Relaxed structures from a DFT study of Al on Ti's site next to a vacancy of O in TiO2 (P42/mnm)

They can include metastable forms, forms that only their symmetry keeps from distorting, and reference structures, such as a clean host or a free molecule. Many lattices were held, and may come from another functional. Learned potentials proposed many of the starting structures, and made any amorphous part.

A supercell with the defect (1 Al, 95 O and 47 Ti atoms, charge +1), relaxed in r2SCAN:
143
Lattice="0 9.1924 8.8595 9.1924 0 -8.8595 0 9.1924 -8.8595" pbc="T T T"
O 7.761 7.755 -14.782
Ti 9.181 9.108 -14.824
O 8.296 5.505 -13.278
O 5.502 8.296 -13.277
O 8.287 10.073 -13.319
Ti 6.93 6.934 -13.187
Ti 9.189 4.595 -11.808
O 7.798 7.803 -11.785
Ti 4.596 9.188 -11.807
Ti 9.182 9.238 -11.836
O 5.996 10.595 -11.812
O 7.794 12.398 -11.82
O 8.289 5.494 -10.333
Ti 6.886 6.89 -10.304
O 5.494 8.294 -10.332
O 3.703 10.107 -10.337
O 8.297 10.098 -10.341
Ti 6.876 11.508 -10.337
O 5.509 12.919 -10.342
O 8.284 14.728 -10.325
O 7.81 3.179 -8.859
Ti 9.186 4.589 -8.858
O 5.995 5.995 -8.86
O 3.185 7.811 -8.862
O 7.791 7.794 -8.859
Ti 4.592 9.208 -8.86
Al 0.194 9.38 -8.862
O 5.996 10.604 -8.858
O 7.798 12.398 -8.86
Ti 9.183 13.8 -8.86
O 8.284 0.817 -7.487
O 0.836 8.282 -7.482
Ti 6.957 2.21 -7.392
O 5.496 3.691 -7.388
O 3.698 5.494 -7.385
O 8.29 5.493 -7.387
Ti 2.284 6.914 -7.397
Ti 6.881 6.893 -7.416
O 5.495 8.294 -7.387
O 3.705 10.107 -7.383
O 8.303 10.095 -7.377
Ti 2.284 11.487 -7.369
Ti 6.919 11.489 -7.379
O 5.513 12.917 -7.378
O 8.283 14.733 -7.396
Ti 6.734 15.925 -7.192
O 6.005 1.383 -5.914
O 3.185 3.182 -5.901
O 7.81 3.175 -5.921
Ti 4.614 4.566 -5.949
Ti 9.184 4.597 -5.91
O 1.388 6.008 -5.915
O 6.001 5.998 -5.914
O 3.182 7.811 -5.919
O 7.802 7.799 -5.936
Ti 4.604 9.202 -5.911
O 1.388 10.576 -5.931
O 6 10.596 -5.907
O 3.184 12.374 -5.895
O 7.797 12.4 -5.898
Ti 4.538 13.694 -5.873
O 5.954 15.145 -5.814
Ti 6.936 6.929 -4.533
O 0.881 8.287 -4.454
Ti 6.894 2.302 -4.436
O 5.482 3.681 -4.438
O 3.682 5.486 -4.443
O 8.296 5.501 -4.441
Ti 2.313 6.899 -4.435
O 5.505 8.295 -4.442
O 3.697 10.088 -4.425
O 8.289 10.071 -4.407
Ti 2.266 11.452 -4.416
Ti 6.9 11.503 -4.423
O 0.896 12.883 -4.427
O 5.487 12.872 -4.418
O 3.682 14.673 -4.422
Ti 2.306 16.082 -4.423
O 3.182 3.185 -2.965
Ti 4.5 4.541 -2.987
O 1.401 5.998 -2.955
O 5.956 5.951 -3.046
O 3.207 7.794 -2.959
Ti 4.605 9.191 -2.958
O 1.393 10.584 -2.952
O 3.183 12.375 -2.96
Ti 0.014 13.779 -2.956
O 7.758 7.758 -2.938
Ti 9.126 9.167 -2.91
O 6.009 10.574 -2.947
O 7.811 12.37 -2.939
Ti 4.574 13.798 -2.91
O 1.387 15.195 -2.947
O 5.998 15.194 -2.947
O 3.177 17.001 -2.94
Ti 6.741 6.728 -1.669
Ti 2.287 2.293 -1.493
O 0.911 3.706 -1.476
O 3.721 5.511 -1.482
Ti 2.273 6.906 -1.479
O 0.898 8.299 -1.484
O 5.541 8.277 -1.464
O 3.705 10.08 -1.481
Ti 6.919 11.436 -1.463
Ti 2.32 11.492 -1.471
O 0.892 12.893 -1.48
O 5.495 12.884 -1.476
O 3.695 14.684 -1.472
Ti 2.221 16.143 -1.467
O 8.283 10.018 -1.379
O 0.824 17.473 -1.378
O 1.44 1.441 -0.002
O 3.219 3.222 0
Ti 4.563 4.568 -0.001
O 1.407 5.994 0
O 6.092 6.09 -0.001
O 3.204 7.794 0
Ti 0.014 9.206 -0.005
Ti 4.603 9.163 0.002
O 1.404 10.593 -0.001
O 5.973 10.598 0
O 3.193 12.38 0
Ti 4.597 13.776 -0.004
O 1.414 15.164 0.001
O 0.911 3.704 1.476
O 3.724 5.509 1.483
Ti 2.309 6.878 1.48
O 0.903 8.296 1.48
O 5.537 8.277 1.466
O 3.702 10.079 1.479
Ti 2.307 11.502 1.468
O 0.892 12.895 1.482
O 1.401 5.995 2.953
O 3.205 7.792 2.96
Ti 0.038 9.19 2.966
Ti 4.591 9.201 2.958
O 1.395 10.584 2.952
Ti 0.016 13.805 2.957
O 3.693 10.089 4.426
Ti 2.263 11.459 4.412
O 0.898 12.889 4.425
O 0.881 8.286 4.457
O 1.383 10.581 5.929
